Calculated properties

When B6AsN5 (P31m) is calculated with DFT-PBEsol, the electron effective mass m* is 0.39 mₑ.
We ran r²SCAN+rVV10 on a two-dimensional crystal of ordered W0.5Mo0.5SSe (Cm) (1 layer) and found that its electron effective mass m* is 0.43 mₑ.
We ran DFT (LDA) on ordered Ba0.5Sr0.5Zr0.5Ti0.5O3 (Pmmm) and found that its electron effective mass m* is 0.56 mₑ.
When ordered Sc0.125Ga0.125Al0.75N (P1) is calculated with DFT-r2SCAN, the electron effective mass m* is 0.31 mₑ.
When Mg2CdZn3O6 (R3) is calculated with DFT-PBEsol, the electron effective mass m* is 0.20 mₑ.
When TiSiC2 (P6_3mc) is calculated with DFT-PBE, the electron effective mass m* is 0.39 mₑ.
We ran AM05 on spinel MgIn2O4 (Fd-3m) and found that its electron effective mass m* is 0.24 mₑ.
We ran DFT-PBEsol on ordered AlAs0.2Sb0.8 (Cm) and found that its electron effective mass m* is 0.31 mₑ.